Computed values

[PBE+U] MnHg₂O₃ (space group Pmmn): magnetic moment = 0.00 μB per atom
[PBE] Ag2CdTl (space group Pmm2): lattice constant a = 3.281 Å, lattice constant b = 4.861 Å, lattice constant c = 5.373 Å, density = 10.32 g/cm³, mean distance to the nearest neighbour = 3.006 Å
[PBE] TiIrSi (space group Pnma): density of states within about 0.4 eV of the Fermi level = 0.652 states/eV per atom
[PET-OMat-S (machine-learned potential)] TaTiN2 (space group P4/mmm): formation energy = -1.38 eV per atom
[HSE06@PBE] HfZrSi₂O₈ (space group I4̄m2), biaxially strained by -4.5% in the (001) plane, cell otherwise fixed: theoretical band gap = 7.41 eV
[PBEsol] Al₆TeO₁₂ (space group R3̄): density = 4.602 g/cm³, mean distance to the nearest neighbour = 1.878 Å, lattice constant a = 8.643 Å, lattice constant c = 8.057 Å
[PBE] TiSi₃O₈ (space group P2/m): electron effective mass = 1.10 electron masses
[r2SCAN+rVV10] ScTi6Ta (space group P-6m2) (remark: doubtful: it includes the strain energy of another functional's geometry): formation energy = 0.06 eV per atom